{"compound": "ferroelectric orthorhombic hafnium(IV) oxide", "system": "(V_O + C_O) complex, charge +1, spin 1/2, on the O site with 4 Hf at a mean 2.18 Å and the O site with 4 Hf at a mean 2.18 Å, about C1 symmetry, nucleus: Hf with 7 O at 2.02 to 2.25 Å, 4.45 Å from the atom with the most spin", "method": "DD-PBE0 on HSE06 geometries", "remark": "this charge is never the stable one; the electron may be partly the host's own; the isotropic part lacks core polarization", "isotropic component of the ¹⁷⁷Hf hyperfine tensor [MHz]": 18.9, "dipolar ¹⁷⁷Hf hyperfine coupling constant T (A∥ = a_iso + 2T) [MHz]": 1.55}
{"compound": "ordered Hf₀.₅Zr₀.₅O₂", "space_group": "Pc, #7", "system": "(Sr_Hf + Si_Hf) complex, polar orthorhombic phase, Hf and Zr in alternate (001) planes, charge -1, spin 1/2, about C1 symmetry, nucleus: Hf with 7 O at 2.07 to 2.21 Å, 2.14 Å from the atom with the most spin", "method": "r2SCAN on HSE06 geometries", "remark": "this charge is never the stable one; the isotropic part lacks core polarization", "isotropic component of the ¹⁷⁷Hf hyperfine tensor [MHz]": -13.8, "dipolar ¹⁷⁷Hf hyperfine coupling constant T (A∥ = a_iso + 2T) [MHz]": -0.47}
{"compound": "hafnium(IV) silicate (HfSiO₄)", "space_group": "I4₁/amd, #141", "system": "Sb_Hf defect, charge 0, spin 1/2, about D2d symmetry, nucleus: Hf with 8 O at 2.11 to 2.26 Å, 6.59 Å from the atom with the most spin, mean of 4 alike", "method": "DD-PBE0 on HSE06 geometries", "remark": "this charge is never the stable one; the isotropic part lacks core polarization", "isotropic component of the ¹⁷⁷Hf hyperfine tensor [MHz]": 3.02, "dipolar ¹⁷⁷Hf hyperfine coupling constant T (A∥ = a_iso + 2T) [MHz]": 0.22}